At the DD-RSH-CAM level, a Cu substitutional on Al (CuAl) in ordered Ga$_{0.875}$Al$_{0.125}$As (F-43m, no. 216) (an ordered alloy) (remark: this method missed its lab check on levels) shows a FWHM at 300 K of the luminescence from hole capture by a centre of charge -2 of 0.22 eV.
According to LAK on r2SCAN geometries, an O atom (bonded to 3 Ga; 3.98 Å from the defect) at an O vacancy holding two H (charge +2; as one H on metal and a hydroxyl; the missing O was bonded to 3 Ga; nearest metals Ga at 1.8 Å, Ga at 2.0 Å, Ga at 2.2 Å, Ga at 3.1 Å and Zn at 3.6 Å) in gallium zinc oxide (amorphous, 5 Ga per 1 Zn) (remark: such values missed their lab check; a learned potential made the glass) has a ¹⁷O quadrupolar coupling constant C_Q of 4.71 MHz.
According to r2SCAN meta-GGA, an In atom (bonded to 5 O; 3.57 Å from the defect) at interstitial H (charge +1; as a hydroxyl; nearest metals Zn at 2.5 Å, In at 2.6 Å, In at 2.7 Å, In at 3.1 Å and Zn at 3.1 Å) in amorphous In-Zn oxide (In:Zn = 2:1) (remark: not checked against measurements; a learned potential made the glass; includes a lasting rearrangement of the glass; without the cell's charged background, about 0.2 eV higher per unit of positive charge; with the core hole its sign may differ) has an initial-state In 1s binding energy relative to the average for indium in the defect-free film of 0.22 eV and an initial-state ΔBE(In 1s) vs. the same atom without the defect of -0.07 eV.
At the r2SCAN meta-GGA level, a Re substitutional on Si (ReSi) in 4H-CSi (in its lowest form at each charge) (remark: not checked against measurements) shows an E(0/-1) - E$_{VBM}$ of 2.14 eV, a pressure derivative of the (0/-1) level position above the valence-band maximum of 4 meV/GPa and a shift per unit pressure of the (0/-1) trap depth measured from the conduction band edge, E$_{C}$ − E$_{T}$ of -2 meV/GPa.
According to r2SCAN meta-GGA, an O atom (bonded to 3 Ga and 1 Zn; to 2 Ga and 1 Zn without the defect; 3.14 Å from the defect) at an O vacancy holding one H (charge -1; as H on metal; the missing O was bonded to 1 In, 2 Ga and 1 Zn; nearest metals Zn at 1.6 Å, Ga at 2.0 Å, Ga at 2.1 Å, In at 2.5 Å and Ga at 2.9 Å) in non-crystalline In–Ga–Zn oxide with [In]:[Ga]:[Zn] = 2:3:1 (remark: not checked against measurements; a learned potential made the glass; it may ionize in a larger cell; metals trap two of the electrons, and in HSE06 such forms are almost never as stable as charge +1; without the cell's charged background, about 0.2 eV higher per unit of positive charge; with the core hole its sign may differ) has an initial-state O 1s binding energy relative to the average for oxygen in the defect-free film of -0.10 eV and an initial-state ΔBE(O 1s) vs. the same atom without the defect of 0.13 eV.
At the PBE0-D3(BJ)/SMD//B3LYP-D4 with no outer waters level, the aqueous conversion of [Ce(C4H4O5)(H2O)6]⁺ (tricapped trigonal prismatic, doublet, ligand bound by 1 alcohol OH and 2 carboxyl O, protonated at coordinated alcohol O) to [Ce(C4H4O5)(H2O)7]⁺ (dodecahedral, doublet, ligand bound by 1 carboxyl O, protonated at alcohol O) (balanced by liquid water; ligand, in any protonation state: L-malate) (remark: not checked against measurements) shows a standard Gibbs energy change at 25 °C of 4.3 kJ/mol.
According to HSE06 on r2SCAN geometries, an O atom (bonded to 1 In and 2 Ga; 3.69 Å from the defect) at interstitial H (charge -1; as a hydroxyl; nearest metals Ga at 2.3 Å, Ga at 2.8 Å, Ga at 2.8 Å, Ga at 2.8 Å and Ga at 3.2 Å) in indium gallium oxide (amorphous, 1 In per 5 Ga) (remark: such values missed their lab check; a learned potential made the glass; the structure isn't a minimum in HSE06; metals trap two of the electrons, and in HSE06 such forms are almost never as stable as charge +1) has a ¹⁷O quadrupolar coupling constant C_Q of 4.96 MHz.
According to PBEsol ΔSCF on HSE06 geometries, an added O atom (bonded to 1 H at 0.96 Å and 1 Si at 1.68 Å with an angle of 109°; 0.9 Å into the Si from the interface) at a Si dangling bond (backed by three Si, a centre of the Pb family) with added OH (charge 0; 0.7 Å into the Si from the interface) in a stack of Si4O5N2 on Si(001) (remark: atoms' shifts narrowly missed their lab check; one small model of the interface; includes this model's interface dipole) has a ΔE$_{B}$(O 1s) referenced to the average line position inside the a-Si$_{4}$O$_{5}$N$_{2}$ layer without the defect of -0.96 eV, an initial-state contribution to the O 1s core-level shift relative to the mean line position inside defect-free amorphous Si$_{4}$O$_{5}$N$_{2}$ of 0.01 eV and a final-state term in ΔE$_{B}$(O 1s), taking the interior mean of the defect-free amorphous Si$_{4}$O$_{5}$N$_{2}$ as zero of -0.97 eV.
According to optB86b-vdW on r2SCAN geometries, Pt at an interstitial site ($\mathrm{Pt_{i}}$) in Si$_{2}$Zr (Cmcm, no. 63) (remark: not checked against measurements) has a heat of solution of Pt from bulk platinum of -0.36 eV.
According to PBEsol at r2SCAN's lattice, a vacancy–N defect pair (VO–NO) in corundum (Al$_{2}$O$_{3}$) (charge +3, C2 symmetry, local vibrational mode: the only one) (remark: its lab check passed, but had no case like this) has a harmonic wavenumber ν̃ of 1004 cm^-1.
According to harmonic transition-state theory on RPBE//rev-vdW-DF2, the reaction Co(acac)2* → Co(CH3C(O)CHC(CH2)O)(acac)* + H* on Co/Si-terminated CoSi(100) precovered with 1.9 acac per nm² (1.56 nm² cell, acac: acetylacetonate) (remark: any barrier to entering the layer is left out; may be too fast, as any rise to the separated fragments isn't counted) has a log10 of the reactive sticking probability at 300 °C, assuming no blocking by the layer of -32.1.
At the transition-state theory on HSE06-D3(BJ)//r2SCAN+rVV10 level, the etch step (*Si)2(*SiH)Si(NH2) + HF(g) + HF(g) → (*Si)(*SiH)SiF(NH2) + *SiH + HF(g) (HF breaking the Si-Si back bond, with a second HF as the proton's relay) on Si(100)-(2×1), with one NH2 and one H on each dimer, and every NH2 on the same side of the row (1.18 nm² cell) (remark: r2SCAN+rVV10 missed its lab check on barriers; a higher saddle may lie on the way; a lower path may exist; the relay never takes the proton) shows a log10(k/s⁻¹) for barrier crossing from the adsorbed state at 25 °C of -22.8, a log10(k/s⁻¹) for barrier crossing from the adsorbed state at 250 °C of -7.0 and a log10(k/s⁻¹) for barrier crossing from the adsorbed state at 600 °C of 1.6.